Calculated properties

Compound	System	Functional	Remark	C_Q(⁶⁷Zn) [MHz]
amorphous InGaZnO4	Zn atom (bonded to 4 O at 1.85 to 2.17 Å), defect-free, quenched sample 7	r2SCAN with semicore states	such values missed their lab check; a learned potential made the glass; the sign means little, as η is near 1	-37.1